Computed values

| Formula | Space group | Theory | Remark | Mixing enthalpy with respect to P2/m K2MgZrS4 and P2/m K2MgZrSe4 [meV per atom] |
|---|---|---|---|---|
| monoclinic ZrMgK2Se3S | Pm, No. 6 | LDA | doubtful: it includes the strain energy of another functional's geometry | 0.823 |
| monoclinic ZrMgK2Se2S2 | P2/m, No. 10 | HSE06 | doubtful: it includes the strain energy of another functional's geometry | 2.852 |